First-principles data

ZnS [P63mc], I3 (T2) stacking fault on (0001) / PBEsol on r²SCAN geometries (remark: not checked against measurements) / fault energy -14.7 mJ/m²
single ruthenium adatom on the (110) surface of molybdenum with half a monolayer of oxygen ordered (2×1) in threefold hollow sites, surface reaction allowed / DFT (PBEsol) (remark: the same calculation in r2SCAN+rVV10 missed its lab check; it reacts with the surface, and a lower structure may well be missing) / binding energy against the free atom (positive if bound) 5.80 eV
SiH3(NiPr2) on monoclinic HfO2(001) after fluorination to 7.6 bridging F per square nanometre, intact molecule, surface coverage 0.95 nm^-2 / ωB97M-V//r²SCAN+rVV10 (remark: not checked against measurements; one of several forms of this termination; the surface is metastable, as it has a lower form) / adsorption energy (negative if bound) -1.02 eV
V_O defect in amorphous Ga-Zn oxide, Ga/Zn = 1/5, independent structural model 4 with 150 atoms / HSE06 (relaxed in HSE06) + transition-state theory with r²SCAN prefactors (remark: a learned potential made the glass; not checked against measurements) / log10 of the defect's diffusivity in cm²/s (charge +2, at 100 °C) -20.3 / log10 of the defect's diffusivity in cm²/s (charge +2, at 200 °C) -16.1 / log10 of the defect's diffusivity in cm²/s (charge +2, at 300 °C) -13.5 / log10 of the defect's diffusivity in cm²/s (charge +2, at 400 °C) -11.6
monoclinic O2Zr [P21/c], Rh_Zr, N↑ − N↓ equivalent to 3 μB at q = +2 and 2 μB at q = +1 / DD-r²SCAN (remark: the same atoms are lower as another defect; the host also self-traps holes; such values missed their lab check) / vertical photoionization energy (hole release from charge +2) 2.04 eV
amorphous InGaZnO4 of low density (5.24 g/cm³), Zn atom (bonded to 3 O; to 4 O without the defect; 2.25 Å from the defect) at an O vacancy (charge +2; the missing O was bonded to 1 In, 1 Ga and 1 Zn; nearest metals Zn at 2.2 Å, Ga at 3.0 Å, Zn at 3.4 Å, In at 3.4 Å and Zn at 3.4 Å) / HSE06 on r²SCAN geometries (remark: such values missed their lab check; a learned potential made the glass; the structure isn't a minimum in HSE06; includes a lasting rearrangement of the glass) / quadrupole coupling C_Q of ⁶⁷Zn 55.4 MHz
elementary step CH4* + * → CH3* + H* on Cu(111) / optB88-vdW//rev-vdW-DF2 (remark: the same calculation in rev-vdW-DF2 missed its lab check) / activation barrier from the adsorbed reactant 1.61 eV / energy of the transition state relative to the gas-phase reactant 1.45 eV
zircon (O4SiZr), H_i–F_O pair, ground-state configuration in each charge state / DD-r²SCAN (remark: not checked against measurements) / lowest principal value of the elastic dipole (positive if it expands the crystal) (charge 0) -1.3 eV / middle principal value of the elastic dipole (positive if it expands the crystal) (charge 0) 2.3 eV / highest principal value of the elastic dipole (positive if it expands the crystal) (charge 0) 10.4 eV
non-crystalline In–Ga–Zn oxide with [In]:[Ga]:[Zn] = 1:4:1, Zn atom (bonded to 3 O; to 4 O without the defect; 3.89 Å from the defect) at an O vacancy holding two H (charge 0; as two H on metals; the missing O was bonded to 1 In and 2 Ga; nearest metals Ga at 2.1 Å, Ga at 2.4 Å, In at 2.5 Å, Ga at 2.9 Å and Ga at 3.3 Å) / HSE06 on r²SCAN geometries (remark: such values missed their lab check; a learned potential made the glass) / quadrupole coupling C_Q of ⁶⁷Zn 41.4 MHz
gas-phase dissociation GeMe3(vinyl)⁺ → GeMe2(vinyl) + CH3⁺ / ωB97M-V//ωB97X-D3(BJ) (remark: not checked against measurements) / dissociation energy at 0 K 4.19 eV
the gas-phase ion-pair formation e⁻ + GaOBr → GaBr⁺ + O⁻ + e⁻ / PBE0-D3(BJ)//ωB97X-D3(BJ) (remark: not checked against measurements) / thermochemical threshold energy at 0 K 11.13 eV
the gas-phase dissociative electron attachment e⁻ + MoO2Cl → MoOCl⁻ + O / CCSD(T)//ωB97X-D3(BJ) (remark: not checked against measurements; some of this molecule's thresholds have a large triples correction; a ground state's spin is unsure) / thermochemical threshold energy at 0 K 4.82 eV
the reaction Ru(tmm)(CO)3(g) → Ru(s) + 2 C2H2(g) + 3 CO(g) + H2(g), tmm: trimethylenemethane / ωB97M-V with measured sublimation enthalpies (remark: this method missed its lab check) / reaction enthalpy at 298 K 5.01 eV
[Al(H2O)6]³⁺(aq) + HO2⁻(aq) ⇌ [Al(HO2)(H2O)5]²⁺(aq) + H2O, ligand, in any protonation state: peroxide / ωB97M-V/C-PCM//B3LYP-D4 with no outer waters (remark: the same calculation in ωB97M-V/SMD missed its lab check) / log10 of the binding constant at 25 °C 28.7
reaction Co(CH3CH(CH2)NC(CH3)NCH(CH3)CH3)* → Co* + CH3CH(CH2)NC(CH3)NCH(CH3)CH3* on Al/Co-terminated CoAl(110) / harmonic transition-state theory on r²SCAN+rVV10//rev-vdW-DF2 (remark: the same calculation in rev-vdW-DF2 missed its lab check on barriers; the energy of spin polarization is rev-vdW-DF2's; the program warned about an electronic state; may be too high, as its change with spin is borrowed; the barrier may be far too high, as the path may not begin at the reactant's lowest pose; DFT didn't follow the whole path; the slab's lower magnetic state isn't used) / log10 of the forward rate constant in s⁻¹ (200 °C) 4.5 / log10 of the forward rate constant in s⁻¹ (300 °C) 6.0 / log10 of the forward rate constant in s⁻¹ (400 °C) 7.0 / log10 of the backward rate constant in s⁻¹ (300 °C, per site at unit coverages) 2.2
non-crystalline In–Ga–Zn oxide with [In]:[Ga]:[Zn] = 2:1:1, O atom (of a hydroxyl; neighbours In at 2.07 Å (which has 5 O), Zn at 2.15 Å (4 O); H at 0.976 Å; 0.98 Å from the defect) at an O vacancy holding two H (charge +2; as one H on metal and a hydroxyl; the missing O was bonded to 2 In and 2 Zn; nearest metals Zn at 1.9 Å, In at 2.2 Å, In at 2.2 Å, Zn at 2.6 Å and Zn at 3.5 Å) / LAK ΔSCF on r²SCAN geometries (remark: a learned potential made the glass; without the cell's charged background, about 0.2 eV higher per unit of positive charge) / core-level O 1s binding-energy shift (relative to its element's mean in the defect-free film) 1.33 eV
phosphosilicate glass with one P to eight Si (modelled as Si32P4O74), reaction P-O + H2O → P-OH + H-O of one molecule with one P-O bond, at one 1.57 Å bond picked as typical, with the attacked P bonded to 4 O, and the leaving O to 1 P and 1 Si at an angle of 132° to the bond / r²SCAN on r²SCAN+rVV10 geometries (remark: the same calculation in r2SCAN+rVV10 missed its lab check on reaction energies; the glass is a bond-switching model) / reaction energy (from the free gas and the empty glass, negative if favourable) 0.16 eV
bare (110) face of tungsten, reaction Mo(NMe2)4 → Mo(NMe2)3* + NMe2* (Mo(NMe2)4 = tetrakis(dimethylamido)molybdenum) at a full inhibitor layer of (dimethylamino)trimethylsilane (bound by SiMe3(NMe2) → SiC5H14N* + ½ H2; 2.0 per nm²), less one molecule per cell,, surface cell area 1.48 nm², p = 10 Pa / transition-state theory on optB88-vdW//r²SCAN+rVV10 (remark: not checked against measurements; with estimated vibrations) / Arrhenius activation energy of the reaction from the adsorbed state (250 °C) 0.79 eV / log10 of the rate constant of the reaction from the adsorbed state in s⁻¹ (250 °C) 5.5 / log10 of the reverse rate constant in s⁻¹ (250 °C) 8.4 / log10 of the forward rate per site in s⁻¹, ignoring the reverse reaction (250 °C) 4.1
TaN(10-11) surface reaction CO2* → CO* + O* (ε phase, N-terminated slab) / harmonic transition-state theory on rev-vdW-DF2 (remark: this method missed its lab check on barriers) / log10 of the forward rate constant in s⁻¹ (200 °C) 12.0 / log10 of the forward rate constant in s⁻¹ (300 °C) 12.2 / log10 of the forward rate constant in s⁻¹ (400 °C) 12.4 / log10 of the backward rate constant in s⁻¹ (300 °C, per site at unit coverages) 4.0 / log10 of the reaction probability per collision from the gas (300 °C) 0.0
a-InZnO (In:Zn = 1:2), O atom (bonded to 1 In and 3 Zn at 1.91 to 2.09 Å), defect-free quenched configuration #2 / r²SCAN with semicore states (remark: such values missed their lab check; a learned potential made the glass) / quadrupole coupling C_Q of ¹⁷O 2.38 MHz
nonpolar orthorhombic Pbcn polymorph of Hf0.5Zr0.5O2 at an Sb cation fraction of 6.25% and a compensating O-vacancy site fraction of 1.56%, fully relaxed, single Hf15Zr15Sb2O63 SQS / DFT (PBEsol) (remark: not checked against measurements) / energy relative to the polar Pca21 phase 86.4 meV per formula unit
polar orthorhombic (Pca21) Hf0.5Zr0.5O2 with Gd on 3.12% of the cation sites, Ga on 3.12% of the cation sites and compensating vacancies on 1.56% of the O sites, stress-free, one quasi-random Hf15Zr15GdGaO63 cell, uniform polarization reversal with the polar and spacer layers swapping roles / HSE06 on r²SCAN+rVV10 geometries (remark: not checked against measurements) / switching barrier 39.0 meV per formula unit
Al3Hf [I4/mmm], Al–vacancy pair on the Hf sublattice, TiAl3 prototype, Pearson symbol tI8 / DFT (r2SCAN) (remark: not checked against measurements; its lowest form is 2 × Hf vacancy plus Al interstitial; an unusually large prefactor, for which the harmonic approximation is untested) / Vineyard attempt frequency (along c) 1900 THz
oxidative addition reaction RhCl(PF3) + HCl → RhHCl2(PF3) in the gas phase / ωB97X-D3(BJ) / reaction entropy at 298 K and 1 bar -144.7 J/(mol K) / zero-point contribution to the reaction enthalpy 9.4 kJ/mol
non-crystalline In–Ga–Zn oxide with [In]:[Ga]:[Zn] = 2:1:2, O atom (neighbours Ga at 1.85 Å (which has 3 O), Zn at 2.13 Å (5 O), Zn at 2.14 Å (5 O), In at 2.26 Å (5 O); 2.87 Å from the defect) at an O vacancy (charge +1; the missing O was bonded to 2 In, 1 Ga and 1 Zn; nearest metals Ga at 1.8 Å, Zn at 1.9 Å, In at 2.7 Å, In at 2.7 Å and Zn at 3.3 Å) / DFT (r2SCAN) (remark: a learned potential made the glass; this form is never the stable one in HSE06) / net s spin on the atom (in its PAW sphere) 0.004 electrons / net p spin on the atom (in its PAW sphere) 0.043 electrons
P substituting for Mo at the coincidence interface of tetragonal MoSi2(110) with Ti-terminated TiN(111), one solute atom per 0.71 nm², matched at 4:9 surface cells, rotated by 0.1°, TiN strained by 0.9% and 0.6% / DFT (PBEsol) (remark: the same calculation in r2SCAN missed its lab check; an idealized interface, with no sites tried inside the TiN; the conductor would break within itself first) / Rice-Wang change in the work of separation per solute atom (negative if embrittling) (solute on the TiN fracture surface) -2.24 eV
gaseous HfCl3(PH3), name: trichloro(phosphine)hafnium / ωB97M-V//ωB97X-D3(BJ) (remark: not checked against measurements; a ground state's spin is unsure) / adiabatic electron affinity 1.04 eV
the gas-phase protolysis NbCl5 + HI → NbCl4I + HCl / transition-state theory with Eckart tunneling on PBE0-D3(BJ)//ωB97X-D3(BJ) (remark: the same calculation in ωB97M-V missed its lab check on rates) / log10 of the rate constant in cm³ molecule⁻¹ s⁻¹ (100 °C, high-pressure limit) -15.7 / log10 of the rate constant in cm³ molecule⁻¹ s⁻¹ (200 °C, high-pressure limit) -15.1 / log10 of the rate constant in cm³ molecule⁻¹ s⁻¹ (300 °C, high-pressure limit) -14.7 / log10 of the rate constant in cm³ molecule⁻¹ s⁻¹ (400 °C, high-pressure limit) -14.4
polar o-phase (Pca21) Hf0.5Zr0.5O2 (010) film with 6 layers of metal ions and vacuum on both sides, polar axis: c, ordering: alternate Hf and Zr planes, adsorbate loading per face: 4 H2O per 27 Å² / r²SCAN+rVV10 (remark: not checked against measurements) / mean bond length of O bound to 4 cations (at the surface) 2.18 Å / mean Bader charge of O bound to 4 cations (at the surface) -1.35 e / mean bond length of OH bound to 1 cation (at the surface) 2.02 Å / mean Bader charge of OH bound to 1 cation (at the surface) -0.66 e / mean bond length of OH bound to 2 cations (at the surface) 2.14 Å / mean Bader charge of OH bound to 2 cations (at the surface) -0.68 e
elementary step CH3CH2C* + * → CH3CHC* + H* on Ir(211) / r²SCAN+rVV10//rev-vdW-DF2 (remark: not checked against measurements) / reaction energy (each species adsorbed separately) -0.39 eV
2% biaxially tensile-strained free-standing ML 2H-WSe2 containing one N_Se defect / rev-vdW-DF2 (remark: not checked against measurements) / formation energy when neutral (from N2 gas and solid Se) 1.21 eV
monoclinic Ga2O3, Zr_Ga, 1×10²⁰ defects per cm³ on octahedral gallium sites, each of charge +1, ignoring scattering by free electrons and holes, mean over crystal directions / HSE06 (partly with r²SCAN force constants) + T-matrix and Boltzmann transport (remark: the same calculation in r2SCAN missed its lab check on dopants that give free carriers; the defect's scattering is probably a little low) / lattice thermal conductivity at 200 K 23.0 W/(m K) / lattice thermal conductivity at 400 K 10.7 W/(m K) / lattice thermal conductivity at 600 K 7.16 W/(m K)